First-principles data

compound; space group; method; auxiliary-field quantum Monte Carlo correction to the cohesive energy [eV per atom]
beryllium silicon nitride; P-4m2, tetragonal; AFQMC on cohesion (against r²SCAN); -0.01
calcium magnesium nitride; P-3m1, trigonal; AFQMC on cohesion (against r²SCAN); -0.11
BaAl2O4; Ama2; AFQMC on cohesion (against r²SCAN); -0.05
NaH; Pm-3m; AFQMC on cohesion (against r²SCAN); 0.04